Calculated properties

hydroxylated (0001) surface of wurtzite ZnO with 5.6 bridging OH groups per nm², Si atom (in H8NSi3; bonded to 4 H and N) of reacted trisilylamine (split into H8NSi3 (on O and Zn) and H (on Zn)), surface coverage 0.92 nm⁻² by r²SCAN+rVV10 (remark: the slab has an unscreened polarization field; other products may be lower) -> minimum bond distance r_min(Si–H) 1.49 Å, maximum Si–H bond length 1.65 Å, bond distance R(Si–N) 1.82 Å, height h above the top non-H atom of the adsorbate-free slab 1.4 Å
Ge(100)-(2×1) slab with one OH at the same end of every dimer in a row and one H at the opposite end, Si atom (in SiH4, which has no bond to the surface; bonded to 4 H) of reacted Si2H6 (split into H3OSi (with OH from the slab, on Ge) and H4Si (with no bond to the surface)), surface coverage 0.78 nm⁻² by r²SCAN+rVV10 (remark: other products may be lower) -> minimum bond distance r_min(Si–H) 1.48 Å, maximum Si–H bond length 1.49 Å, height h above the top non-H atom of the adsorbate-free slab 2.0 Å